ZrV2Se4 in Cm, monoclinic by DFT-HSE06 => calculated smallest direct band-gap energy Eg,dir 1.16 eV
C12H12F3NO3S in P1, triclinic by DFT-HSE06 => calculated smallest direct band-gap energy Eg,dir 5.02 eV, calculated band-gap energy (incl. SOC) 5.02 eV